When the 121Sb Mössbauer spectrum of trigonal SbB₂O₄F (P3₂) is calculated with r²SCAN, the δ(Sb) relative to InSb is -8.13 mm/s, the signed quadrupole coupling constant (QCC) of Sb is 10.79 mm/s, the principal EFG component Vzz at the Sb site is -24.6 ×10²¹ V/m² and the asymmetry parameter of the electric field gradient at Sb is 0.15.
We ran r2SCAN+rVV10 on the 121Sb Mössbauer spectrum of monoclinic Bi₂Rb₃SbTe₆ (C2/m) and found that its δ(Sb) relative to InSb is -7.37 mm/s, its signed quadrupole coupling constant (QCC) of Sb is -0.28 mm/s, its principal EFG component Vzz at the Sb site is 0.65 ×10²¹ V/m² and its asymmetry parameter of the electric field gradient at Sb is 0.03.
When the 121Sb Mössbauer spectrum of tetragonal NiSr₂SbN (P4/mmm) is calculated with r²SCAN, the δ(Sb) relative to InSb is 0.34 mm/s, the signed quadrupole coupling constant (QCC) of Sb is -16.22 mm/s, the principal EFG component Vzz at the Sb site is 37.0 ×10²¹ V/m² and the asymmetry parameter of the electric field gradient at Sb is 0.00.
When the 121Sb Mössbauer spectrum of triclinic SbCl₂F₅ (P-1) is calculated with r2SCAN+rVV10, the δ(Sb) relative to InSb is 8.97 mm/s, the signed quadrupole coupling constant (QCC) of Sb is -15.69 mm/s, the principal EFG component Vzz at the Sb site is 35.8 ×10²¹ V/m² and the asymmetry parameter of the electric field gradient at Sb is 0.07.
When the 121Sb Mössbauer spectrum of cubic PtTa₆Sb (Pm-3) is calculated with r²SCAN, the δ(Sb) relative to InSb is 3.54 mm/s and the signed quadrupole coupling constant (QCC) of Sb is 0.00 mm/s.
We ran r²SCAN on the 121Sb Mössbauer spectrum of cubic Ba₂TlSbO₆ (Fm-3m) and found that its δ(Sb) relative to InSb is 8.04 mm/s and its signed quadrupole coupling constant (QCC) of Sb is 0.00 mm/s.
When the 121Sb Mössbauer spectrum of tetragonal ZrCoSbO₆ (P4₂nm) is calculated with r²SCAN, the δ(Sb) relative to InSb is 8.08 mm/s, the signed quadrupole coupling constant (QCC) of Sb is -1.90 mm/s, the principal EFG component Vzz at the Sb site is 4.33 ×10²¹ V/m² and the asymmetry parameter of the electric field gradient at Sb is 0.34.
When the 121Sb Mössbauer spectrum of trigonal La₃SbSe₂ (P-3m1) is calculated with r2SCAN+rVV10, the δ(Sb) relative to InSb is 1.17 mm/s, the signed quadrupole coupling constant (QCC) of Sb is -0.67 mm/s, the principal EFG component Vzz at the Sb site is 1.53 ×10²¹ V/m² and the asymmetry parameter of the electric field gradient at Sb is 0.00.
We ran r²SCAN on the 121Sb Mössbauer spectrum of tetragonal Pd₅Ca₂Sb₂ (P4/mmm) and found that its δ(Sb) relative to InSb is 1.60 mm/s, its signed quadrupole coupling constant (QCC) of Sb is -8.56 mm/s, its principal EFG component Vzz at the Sb site is 19.5 ×10²¹ V/m² and its asymmetry parameter of the electric field gradient at Sb is 0.00.
We ran r²SCAN on the 121Sb Mössbauer spectrum of rhombohedral Sc₂SbSe (R-3m) and found that its δ(Sb) relative to InSb is 1.51 mm/s, its signed quadrupole coupling constant (QCC) of Sb is 0.22 mm/s, its principal EFG component Vzz at the Sb site is -0.50 ×10²¹ V/m² and its asymmetry parameter of the electric field gradient at Sb is 0.00.
When the 121Sb Mössbauer spectrum of Sn2SbTe (I41/amd) is calculated with r2SCAN+rVV10, the δ(Sb) relative to InSb is -0.97 mm/s, the signed quadrupole coupling constant (QCC) of Sb is 4.18 mm/s, the principal EFG component Vzz at the Sb site is -9.54 ×10²¹ V/m² and the asymmetry parameter of the electric field gradient at Sb is 0.00.
When the 121Sb Mössbauer spectrum of orthorhombic La₃SbO₇ (Cmcm) is calculated with r²SCAN, the δ(Sb) relative to InSb is 7.73 mm/s, the signed quadrupole coupling constant (QCC) of Sb is -5.83 mm/s, the principal EFG component Vzz at the Sb site is 13.3 ×10²¹ V/m² and the asymmetry parameter of the electric field gradient at Sb is 0.29.
When the 121Sb Mössbauer spectrum of Ga4Sb2O9 (Pbam) is calculated with r²SCAN, the δ(Sb) relative to InSb is -4.54 mm/s, the signed quadrupole coupling constant (QCC) of Sb is 15.67 mm/s, the principal EFG component Vzz at the Sb site is -35.7 ×10²¹ V/m² and the asymmetry parameter of the electric field gradient at Sb is 0.09.
When the 121Sb Mössbauer spectrum of trigonal Mn₂EuSb₂ (P-3m1) is calculated with r2SCAN+rVV10, the δ(Sb) relative to InSb is 1.66 mm/s and the asymmetry parameter of the electric field gradient at Sb is 0.00.
When the 121Sb Mössbauer spectrum of Ni3Mn2Sb(PO4)6 (P1) is calculated with r²SCAN, the δ(Sb) relative to InSb is 9.16 mm/s, the signed quadrupole coupling constant (QCC) of Sb is 2.44 mm/s, the principal EFG component Vzz at the Sb site is -5.56 ×10²¹ V/m² and the asymmetry parameter of the electric field gradient at Sb is 0.42.
We ran r²SCAN on the 121Sb Mössbauer spectrum of tetragonal SnIr₂LaSb (P4/nmm) and found that its δ(Sb) relative to InSb is 2.12 mm/s, its signed quadrupole coupling constant (QCC) of Sb is 4.99 mm/s, its principal EFG component Vzz at the Sb site is -11.4 ×10²¹ V/m² and its asymmetry parameter of the electric field gradient at Sb is 0.00.